Simulation summary

- amorphous W76Al24: DFT (r2SCAN) (remark: a learned potential made the glass; some cells are partly ordered; this method failed its lab check) thermal conductivity at 100 K 1.85 W/mK, thermal conductivity at 150 K 2.62 W/mK, thermal conductivity at 200 K 3.36 W/mK, thermal conductivity at 250 K 4.10 W/mK, thermal conductivity at 400 K 6.30 W/mK, thermal conductivity at 500 K 7.78 W/mK